Calculated properties

pyrochlore Bi2Sn2O7 in Fd-3m
functional: PBE
m_e*: 0.39 m_0